DFT results

Compound, Symmetry, Method, Net moment [μB/atom]
orthorhombic MoFe14Ge, Cmmm, DFT (r2SCAN), 2.19
tetragonal Ti2CrRu, P4/mmm, DFT (r2SCAN), 0.40